DFT results

Crystal, Case, Theory, Remark, Shortest bond length Ti-Si [Å], Longest bond length Ti-Si [Å], Bond length Ti-O (to the adsorbate) [Å], Bond length Ti-N (to the adsorbate) [Å]
clean C54-TiSi2(001), "surface Ti atom (bonded to 7 Si, and to O and N of the adsorbate; 0.1 Å above the adsorbate-free surface's top heavy atom) beside intact adsorbed N2O, coverage = 0.64/nm2", r²SCAN+rVV10, "the thin slab distorts; the surface is metastable, as it has a lower form; at best metastable, as a reacted form is lower", 2.62, 2.87, 1.92, 2.12